DFT results

B2 Te5(100) surface (space group I4/m), 7.6 Å film by r²SCAN → ionisation energy 5.10 eV